Calculated properties

wurtzite MgTe, neutral vacancy on the Mg sublattice, 36-atom cell
functional: r2SCAN+D4
total magnetization of the cell: 2 Bohr magnetons
maximum local spin moment: 0.227 Bohr magnetons

orthorhombic La$_2$Ti$_2$O$_7$ [Cmc2$_1$], neutral vacancy on the O sublattice (site 3 of 7), 44-atom cell
functional: PBE
remark: doubtful
total magnetization of the cell: 0.223 Bohr magnetons
maximum local spin moment: 0.070 Bohr magnetons

ordered Hf$_{0.5}$Zr$_{0.5}$O$_2$ [Pc], N substituting for O (site 2 of 4), 12.5% N
functional: r2SCAN
total magnetization of the cell: 1 Bohr magnetons

InScO3 [R3c], Ce substituting for In, 1 in 8
functional: PBE
remark: doubtful: the moment doesn't fit the electron count, so bands are partly filled on this k-mesh
total magnetization of the cell: 0.845 Bohr magnetons
maximum local spin moment: 0.687 Bohr magnetons

HfS$_2$ [I-42d], Al substituting for Hf, 25% Al
functional: PBE
total magnetization of the cell: 1 Bohr magnetons
maximum local spin moment: 0.237 Bohr magnetons

elpasolite Cs2NaLaCl6 [Fm-3m], Ca substituting for Na, 1 in 4
functional: PBEsol+D3(BJ)
remark: doubtful: the moment doesn't fit the electron count, so bands are partly filled on this k-mesh
total magnetization of the cell: 0.508 Bohr magnetons
maximum local spin moment: 0.086 Bohr magnetons

ScInGa$_2$O$_6$ [P-3m1], Cd substituting for Ga, 1 in 6
functional: AM05
total magnetization of the cell: 0.989 Bohr magnetons
maximum local spin moment: 0.228 Bohr magnetons

PbF$_2$ [R-3m], Se substituting for F, under -3% of biaxial strain in the (111) plane, 1 in 16
functional: PBE
total magnetization of the cell: 1 Bohr magnetons
maximum local spin moment: 0.251 Bohr magnetons

GeSi$_{11}$ [P3m1], Al substituting for Si (site 3 of 11), 1 in 44
functional: PBE
remark: doubtful
total magnetization of the cell: 0.070 Bohr magnetons
maximum local spin moment: 0.004 Bohr magnetons

Mg2SiO4 [Fd-3m], Ga substituting for Si, 25% Ga
functional: PBEsol
total magnetization of the cell: 0.999 Bohr magnetons
maximum local spin moment: 0.130 Bohr magnetons

Hf$_2$TiS$_3$Se$_3$ [P3m1], I substituting for Se (site 1 of 3), 1 in 12
functional: PBE+D3(BJ)
remark: doubtful: the moment doesn't fit the electron count, so bands are partly filled on this k-mesh
total magnetization of the cell: 0.817 Bohr magnetons
maximum local spin moment: 0.214 Bohr magnetons

Ga$_2$AlAs$_3$ [P3m1], neutral As interstitial, 24-atom cell
functional: PBE0
remark: doubtful
total magnetization of the cell: 1 Bohr magnetons

AgCuIn$_2$Te$_4$ [I-4], Pb substituting for In (site 1 of 2), 1 in 8
functional: TPSS
remark: doubtful
total magnetization of the cell: 0.498 Bohr magnetons
maximum local spin moment: 0.045 Bohr magnetons

Ta2Br5Cl3 [Cm], neutral Br vacancy (site 2 of 3), 30-atom cell
functional: optB88-vdW
total magnetization of the cell: 0.997 Bohr magnetons
maximum local spin moment: 0.322 Bohr magnetons

Al$_6$P$_5$N [P31m], neutral vacancy on the P sublattice (site 2 of 2), 36-atom cell
functional: HSE06
remark: doubtful
total magnetization of the cell: 1 Bohr magnetons

WMo3Se8 [Pmm2], neutral Se-on-Mo antisite (site 2 of 3), 24-atom cell
functional: PBE+D3(BJ)
remark: doubtful: the moment doesn't fit the electron count, so bands are partly filled on this k-mesh
total magnetization of the cell: 0.607 Bohr magnetons
maximum local spin moment: 0.204 Bohr magnetons